| Formula | Space group | System | Functional | Remark | Result |
|---|---|---|---|---|---|
| TiSi2(131) surface step SiHCl2(ad) → SiHCl(ad) + Cl(ad) (Strukturbericht C54, Si/Ti-terminated, cell edges a < b < c) | - | - | rev-vdW-DF2 | this method missed its lab check; no saddle, as the path falls straight to the products; the top lies below the separated reactants or products | maximum energy along the proposed reaction path, relative to the adsorbed reactant -0.05 eV |
| N2H4* → 2 NH2* on Cp-precovered Rh(111) (1.3 Cp/nm²) | - | surface cell area 1.57 nm² | harmonic transition-state theory on r²SCAN+rVV10//rev-vdW-DF2 | the same calculation in rev-vdW-DF2 missed its lab check on clean surfaces' barriers; any barrier to entering the layer is left out; the slab's lower magnetic state isn't used | log10 of the probability of reaction per impinging gas molecule at 300 °C, provided the layer does not block it 0.0 |
| (CH3)2NNH2* → CH3N(CH2)NH2* + H* on ethylbenzene-precovered Ru(0001) (1.3 molecules/nm²) | - | 1.59 nm² cell, PhEt: ethylbenzene | harmonic transition-state theory on rev-vdW-DF2 | this method missed its lab check on clean surfaces' barriers; may be too fast, as any rise to the separated fragments isn't counted | log₁₀ of the forward rate constant kf (s⁻¹) at 200 °C 6.3; log₁₀ of the forward rate constant kf (s⁻¹) at 300 °C 7.4; log₁₀ of the forward rate constant kf (s⁻¹) at 400 °C 8.2 |
| vitreous As2Se3 | - | reaction As-Se + HCl → As-Cl + H-Se of one molecule with one As-Se bond, one bond selected for low ETS, r = 2.42 Å, CN(attacked As) = 3 Se, CN(leaving Se) = 2 As, θ(As–Se–As) = 105° | PBE0-D3(BJ) on r²SCAN+rVV10 geometries | the same calculation in r2SCAN+rVV10 missed its lab check on reaction energies; a learned potential made the glass; the attacked bond doesn't fully break | net reaction energy E_rxn (reference: molecule in vacuum and empty glass matrix, negative values favorable) 0.09 eV |
| C–SiCl3 bond scission in cyclo[C(CH3)(SiCl3)CHCHCHCH]* giving (MeCp)* + SiCl3* on Si-terminated ZrSi2(021) (lattice axes c < a < b) | - | - | RPBE//rev-vdW-DF2 | further bonds break past the saddle | transition-state energy referenced to the vapor-phase reactant 1.53 eV |
| rhodium silicide | Pnma | magnesium diffusion by exchange with a vacancy, Si-site species + V_Si pair, cell setting with b < a < c | PBEsol on r²SCAN geometries | the same calculation in r2SCAN missed its lab check | activation energy for diffusion with a frozen-in vacancy concentration 0.80 eV |
| the aqueous oxidation of the Si-Si bond of Si(OH)3-SiH2BH3⁻ (a cluster model of boron-doped silicon) by HO2⁻ | - | 3 further explicit waters, etchant at 1 mol/L, multistep oxidation | LC-ωPBE-D3(BJ)/SMD//B3LYP-D4 | this method missed its lab check; continuum solvation is poor at so high a charge | Gibbs free energy of activation ΔG‡ at 25 °C for the greatest climb from the reactants or any previously reached minimum 77.0 kJ/mol; log10 of the Eyring rate constant per bond (s⁻¹) at 25 °C and 1 M etchant -0.7 |
| non-crystalline In-Ga oxide of metal composition In:Ga = 2:1 | - | O atom (neighbours Ga at 1.80 Å (which has 4 O), In at 2.05 Å (6 O), In at 2.11 Å (6 O)), no defects, quench no. 1, restructured to lower energy, spectral broadening 1 eV, energy calibration based on the experimental peak position of ZnO | r²SCAN with half a core hole | not checked against measurements; a learned potential made the glass | O K-edge absorption cross section at the 1st of 2 peaks 1.04 Mb; maximum cross-section σ_max of O K-edge absorption peak 2 of 2 1.11 Mb |
| reaction NiCl2* → NiCl* + Cl* on Ni-terminated δ-Ni2Si(100) (axes b < a < c) precovered with 9.6 O per nm² | - | surface cell area 1.05 nm² | rev-vdW-DF2 | this method missed its lab check on clean surfaces' barriers; the surface itself rearranges; an adsorbed state may be short-lived; it may split as it lands; the layer has a lower arrangement that the search missed; the barrier may be too high, as the path starts above the reactants' lowest state; the layer rearranges into a higher form than its reference, and a lower one may exist; may include a further rebuilding of the surface; the saddle is mainly another motion than the bond's breaking | ETS − EIS, with the adsorbed reactant as initial state 0.46 eV |
| amorphous indium gallium zinc oxide with an atomic ratio of In:Ga:Zn = 1:2:1 | - | O atom (of those within 4 Å) whose 1s level changes most at an O vacancy (charge 0) | r²SCAN with a full core hole | such values missed their lab check; a learned potential made the glass; some sites include a lasting rearrangement of the glass | photon energy at which the O K-edge cross-section first reaches 0.25 Mb, averaged over the 4 sites bonded to 1 In and 2 Ga (1 eV broadening, calibrated to the measured ZnO peak) 532.13 eV; mean O K-edge NEXAFS onset of the 9 sites having 1 In, 1 Ga and 1 Zn as bonded neighbours (threshold of 0.25 Mb, spectra broadened by 1 eV and calibrated to the experimental peak of ZnO) 531.82 eV; mean O K-edge NEXAFS onset of the 3 sites having 1 In, 1 Ga and 2 Zn as bonded neighbours (threshold of 0.25 Mb, spectra broadened by 1 eV and calibrated to the experimental peak of ZnO) 531.88 eV; center of gravity of the O K-edge absorption from 528 to 548 eV (mean of 32 sites, 1 eV broadening, energy scale calibrated to the measured ZnO peak) 538.62 eV; lowest of 32 site-resolved oxygen K-edge absorption centroids (taken from 528 to 548 eV, spectra broadened by 1 eV and calibrated to the experimental ZnO peak) 538.01 eV; centre of gravity of the oxygen K-edge X-ray absorption from 528 to 548 eV, with 1 eV broadening and the energy scale set by the measured ZnO peak, largest of 32 site values 539.26 eV |
| SiO2 on the polar planes of GaN | - | O vacancy (charge +2; 0.7 Å into the amorphous SiO2 from the interface at the Ga face (0001) of GaN; nearest its centre are N at 2.3 Å, Ga at 2.3 Å and Si at 2.4 Å) in a stack | PBEsol on HSE06 geometries | atoms' shifts narrowly missed their lab check; one small model of the interface | change in initial-state N 1s binding energy caused by the defect at one atom 2.3 Å from its centre 1.92 eV; change in initial-state Ga 2p binding energy caused by the defect at one atom 2.3 Å from its centre 1.51 eV; change in initial-state Si 2p binding energy caused by the defect at one atom 2.4 Å from its centre 2.34 eV; change in initial-state Ga 2p binding energy caused by the defect at one atom 2.5 Å from its centre 1.28 eV; change in initial-state O 1s binding energy caused by the defect at one atom 2.6 Å from its centre 2.11 eV; change in initial-state O 1s binding energy caused by the defect at one atom 2.8 Å from its centre 2.15 eV |
| 2D α-In2Se3-like AlInSe2Te with the bottom-to-top atomic sequence Se-Al-Te-In-Se | - | polarization-flipped form with the fourfold metal on top, at the lattice of the polar form with the fourfold metal at the bottom | DFT-LDA | not checked against measurements; the gap closes away from the polar form, so it's sensitive to the k-mesh; the polar form is unstable | total energy minus that of the polar structure -145.60 meV per 5-atom cell |
| O substituted for the threefold-coordinated N of a dangling bond backed by three Ga, near the HfO2/GaN(0001) interface | - | HfO2/GaN interface 2, nitrogen-polar (000-1) orientation of the GaN, 1.3 Å into the GaN | HISS | one site in one model; not checked against measurements | passivation ΔE referenced to molecular O2 and N2, midgap Fermi level of GaN, negative if exothermic -4.05 eV |
| hydroxyl-covered monoclinic ZrO2(-111) with a bridging OH density of 4.5 × 10¹⁴ cm⁻² | - | O atom (bonded to C, and to Zr of the surface) of intact adsorbed W(CO)6, adsorbed at an areal density of 0.75/nm² | PBEsol ΔSCF on r²SCAN+rVV10 geometries | its lab check passed, but had no case like this | O 1s core ionization energy (relative to the vacuum level of the surface with no adsorbate, calibrated using one experimental peak) 538.99 eV; binding energy offset of the oxygen 1s photoemission peak from the substrate's own peak 4.16 eV |
| OH-terminated α-cristobalite SiO2(101) with 4.9 single Si-OH groups per nm² | - | band of the Si-O stretch of OH bonded to Si (mixed with the bend of OH bonded to Si; motion of the slab's own bonds; 6 modes per cell) at the reacting site before the step O-H* + SiMe3(OMe) → O-SiMe2(OMe)* + CH4, cell area 1.6 nm² | rev-vdW-DF2 | not checked against measurements | IR intensity per cell with the field normal to the surface 410 km/mol |
| Sn(NMe2)4 adsorbed on clean Cu(100) | - | adsorbed without dissociation, 0.99/nm² | rev-vdW-DF2 | the same calculation in r2SCAN+rVV10 missed its lab check; partly dissociated, with a bond stretched by over 18%; at best metastable, as a reacted form is lower in r2SCAN+rVV10 | Ead (negative values indicate attraction to the surface) -2.31 eV |
| silicon nitride wet-etch step in which water, aided by H3PO4, cleaves the Si-N bond of the model cluster Si(NH2)2F-NHSiH3 in aqueous solution | - | associative alternative to the lowest reaction path identified, at 1 M etchant with 3 more explicit waters | ωB97M-V/C-PCM//B3LYP-D4 | this method missed its lab check; ωB97M-V's Si-N barriers are far below those from measured etch rates | Gibbs free energy of activation ΔG‡ at 25 °C for the greatest climb from the reactants or any previously reached minimum 64.8 kJ/mol |
| Al1 Ga1 Sb2 | P-4m2 | tungsten at the aluminum position, ordered alloy | r²SCAN+rVV10 with HSE06 band edges | spin-orbit coupling matters here, and is left out; less sure for a partly filled d or f shell | transition level ε(0/+) measured from the VBM 0.65 eV; transition level ε(0/+) measured down from the CBM 0.44 eV |
| alpha-Al2O3 | R-3c | C on Al's site next to Zn on Al's site, charge +1, spin 1/2, about C1 symmetry | hybrid DFT (HSE06) | - | combined contribution of all aluminum atoms to the net spin magnetisation -0.01 electrons; combined contribution of all carbon atoms to the net spin magnetisation 0.00 electrons; combined contribution of all oxygen atoms to the net spin magnetisation 1.00 electrons; combined contribution of all zinc atoms to the net spin magnetisation 0.02 electrons |
| amorphous indium gallium zinc oxide with an atomic ratio of In:Ga:Zn = 10:1:1 | - | O atom (neighbours In at 2.08 Å (which has 5 O), In at 2.18 Å (5 O), In at 2.27 Å (4 O), In at 2.35 Å (5 O); 2.91 Å from the defect) at an O vacancy holding two H (charge 0; as two H on metals; the missing O was bonded to 2 In and 1 Ga; nearest metals In at 1.8 Å, In at 2.1 Å, Ga at 2.9 Å, In at 3.2 Å and In at 3.5 Å) | HSE06 ΔSCF on r²SCAN geometries | not checked against measurements; a learned potential made the glass | O 1s binding energy relative to the average for oxygen in the defect-free film 0.02 eV |
| amorphous indium gallium zinc oxide with an atomic ratio of In:Ga:Zn = 3:1:1 | - | O atom (bonded to 2 In and 1 Ga; 3.46 Å from the defect) at interstitial H (charge -1; as a hydroxyl; nearest metals Ga at 2.4 Å, Ga at 2.4 Å, In at 3.0 Å, In at 3.0 Å and Zn at 3.3 Å) | DFT (r2SCAN) | such values missed their lab check; a learned potential made the glass; metals trap two of the electrons, and in HSE06 such forms are almost never as stable as charge +1; includes a lasting rearrangement of the glass | NQCC C_Q for ¹⁷O 2.62 MHz; ηQ 0.42 |
| clean Ge(111)-2×2 with adatoms | - | reaction P(SiH3)3(g) → P(SiH3)2* + SiH3* (dissociative adsorption; P(SiH3)2 goes to the Ge adatom and SiH3 to the Ge rest atom) at an adatom and the nearest rest atom (bare Ge and bare Ge), 1.66 nm² cell | r²SCAN+rVV10 | not checked against measurements | adsorption energy before reaction (negative if bound) -0.68 eV; reaction energy with the separated reactants as the zero of energy, to the product -1.50 eV |
| (100)-oriented Si slab with a 2×1 reconstruction and every dimer atom singly terminated by F | - | one impact of a neutral 25 eV Xe atom, straight down the normal, aimed 1.31 Å off the Si atom sitting 2.5 Å below the top and 0.63 Å off the Si atom sitting 3.9 Å below the top, slab at 0 K, depth measured downward from the host's highest atom, negative above | r²SCAN molecular dynamics | one trajectory, not a mean | kinetic energy of the target slab 67.5 fs into the simulation 1.69 eV; kinetic energy of the target slab 79.6 fs into the simulation 1.42 eV; kinetic energy of the target slab 96.1 fs into the simulation 2.62 eV; kinetic energy of the target slab 135.1 fs into the simulation 5.19 eV; kinetic energy of the target slab 297.1 fs into the simulation 5.66 eV; kinetic energy of the target slab 507.1 fs into the simulation 4.69 eV |
| wurtzite GaN | P63mc | interstitial Pt, charge +3, spin 1/2, about C1 symmetry, nucleus: Ga with 4 N at 1.82 to 2.09 Å and 1 Pt at 2.40 Å, 2.4 Å from the atom with the most spin | DD-PBE0 on HSE06 geometries | this charge is never the stable one; the isotropic part lacks core polarization | gallium-69 contact hyperfine constant -27.2 MHz; axial hyperfine coupling constant b of ⁶⁹Ga (with A∥ = a + 2b) 1.34 MHz |